Simulation summary

With r2SCAN with HSE06's shift, we obtain for amorphous Zr39La32Ti29 oxide (remark: a learned potential made the glass) a calculated band gap energy by the Tauc method of 4.58 eV and a refractive index n at λ = 633 nm of 2.166. Calculations on amorphous silicon titanium aluminum boron oxide (Si$_{0.42}$Ti$_{0.25}$Al$_{0.23}$B$_{0.1}$O$_{1.835}$) with r2SCAN (remark: a learned potential made the glass) yield a static relative permittivity ε$_{r}$ of 6.55. Calculations on amorphous Fe-B-Nb-Al (14 at.% B, 6 at.% Nb and 5 at.% Al, balance Fe) with r2SCAN (remark: a learned potential made the glass) yield a mass density (ρ) of 7.282 g cm⁻³, a CN_avg of 12.3, an average bond distance of 2.536 Å and an E$_{form}$ of 0.0337 eV per atom. With r2SCAN, we obtain for amorphous Sn58In42 oxide (remark: a learned potential made the glass) a static relative permittivity ε$_{r}$ of 14.3. Calculations on amorphous silicon aluminum oxide (Si$_{0.68}$Al$_{0.32}$O$_{1.84}$) with r2SCAN (remark: a learned potential made the glass) yield an E$_{form}$ of -2.948 eV per atom. Calculations on amorphous tantalum silicon hafnium oxide (Ta$_{0.65}$Si$_{0.21}$Hf$_{0.14}$O$_{2.325}$) with r2SCAN+rVV10 (remark: a learned potential made the glass) yield a mass density (ρ) of 6.724 g cm⁻³, a Young's modulus of 86.1 GPa, an average cation CN of 5.30, an average bond distance of 1.917 Å and an E$_{form}$ of -3.09 eV per atom. Calculations on amorphous Y65Si18Ta17 oxide with r2SCAN+rVV10 (remark: a learned potential made the glass) yield a mass density (ρ) of 5.364 g cm⁻³, a Young's modulus of 101 GPa, an average cation CN of 5.94, an average bond distance of 2.166 Å and an E$_{form}$ of -3.57 eV per atom. Calculations on amorphous IGTO (In:Ga:Sn = 61:26:13) with r2SCAN with HSE06's shift (remark: a learned potential made the glass) yield a refractive index n at λ = 633 nm of 2.070. Calculations on amorphous Si62Al19B19 oxide with r2SCAN (remark: a learned potential made the glass) yield a static relative permittivity ε$_{r}$ of 4.17. Calculations on amorphous B$_{0.828}$N$_{0.172}$:H (42 at.% H, ρ = 2.148 g/cm³) with r2SCAN with HSE06's shift (remark: a learned potential made the glass; this method failed a lab check: refractive index) yield a refractive index n at λ = 633 nm of 2.815. Calculations on amorphous Al-Zr-O (cation ratio Al:Zr = 80:20) with r2SCAN with HSE06's shift (remark: a learned potential made the glass) yield a calculated band gap energy by the Tauc method of 5.56 eV and a refractive index n at λ = 633 nm of 1.802. With r2SCAN, we obtain for amorphous Hf39Zr36La25 oxynitride with 6% N (remark: a learned potential made the glass) a static relative permittivity ε$_{r}$ of 22.5.